Calculated properties

crystal & method & remark & result \\
\hline
CaTi$_2$O$_4$(001)/AlN(10$\bar{1}$0) contact & r²SCAN+rVV10 with HSE06 band edges & this method failed a lab check: a barrier's change between two metals on one substrate & n-type barrier height 2.26 eV; p-type barrier height 3.38 eV \\
MoP/β-Ga$_2$O$_3$(001) interface & r²SCAN with HSE06 band edges & this method failed its lab check & n-type barrier height 0.27 eV; p-type barrier height 3.91 eV \\
β-AlGaO$_3$/β-(Al$_x$Ga$_{1-x}$)$_2$O$_3$ (x = 0.75) on β-AlGaO$_3$(001) & a dielectric-dependent hybrid + SOC & - & CBM of β-Al$_{1.5}$Ga$_{0.5}$O$_3$ relative to β-AlGaO$_3$ 0.380 eV; theoretical bandgap of β-AlGaO$_3$ 6.349 eV; theoretical bandgap of β-Al$_{1.5}$Ga$_{0.5}$O$_3$ 6.909 eV \\
Pt(111)/scheelite-type PbWO$_4$(101) & r²SCAN+rVV10 & - & interfacial distance 2.20 Å \\